Computed values

## beta-TaNO(0 0 1) surface in P2$_{1}$/c, 10.3 Å thick film
DFT-PBE results
ionization potential: 6.92 eV

## Ga$_{5}$AlSe$_{6}$, neutral antisite Se on the Ga sublattice (Se$_{\mathrm{Ga}}$) (site 3 of 3) in a sheet, 36 atoms per supercell
DFT-PBE results
remark: doubtful
ionization potential: 5.24 eV

## ThTe$_{2}$I$_{2}$ in C2/m, two-dimensional (2D) nanosheet, 1 layer thick
rVV10 results
ionization potential: 5.62 eV

## KAlF4, (100) film, about 7 Å thick (on the ordered crystal's own axes)
DFT-PBE results
ionization potential: 9.07 eV

## wurtzite CdTe in P63mc, (11-20) surface, 11.7 Å film
DFT-PBE results
ionization potential: 5.37 eV
measured: CdTe (F-43m): ionisation energy = 5.78 eV

## In2GaAsSb2 in P3m1, (11-20) surface, 6.6 Å film
DFT-HSE06 results
ionization potential: 5.09 eV

## β-Si$_{3}$N$_{4}$(0001) surface in P6$_{3}$/m, 7.3 Å thick film
DFT-r2SCAN results
ionization potential: 6.02 eV

## rock-salt PbTe(0 0 1) surface in Fm-3m, 12.9 Å thick film
optB88-vdW results
ionization potential: 4.91 eV
measured: PbTe (Fm-3m): ionisation energy = 5 eV (sum of gap and electron affinity)

## Co$_{2}$NbScSb$_{2}$(11-20) surface in R3m, 4.2 Å thick film
DFT-PBE results
ionization potential: 3.93 eV

## B-Ta2O5 in C2/c, (001) surface, 8.0 Å film
DFT-r2SCAN results
ionization potential: 8.68 eV

## MgO(1 1 0) surface in F-43m, 11.4 Å thick film
HSE06+D3(BJ) results
ionization potential: 6.63 eV
measured: MgO (Fm-3m): ionisation energy = 9.1 eV (UPS)

## antifluorite Na2Se in Fm-3m, (110) surface, 4.8 Å film
DFT-r2SCAN results
ionization potential: 4.56 eV